{"formula": "trigonal Pu2AsCl2", "sg": "P-3m1, #164", "xc": "r2SCAN+rVV10", "on-site magnetic moment m_Pu [μB]": 5.04, "on-site magnetic moment m_As [μB]": -0.12}